1. ordered Sn0.1Si0.4Ge0.5 (Imm2, no. 44): GFN1-xTB (tight binding) V/N 23.9 Å³ per atom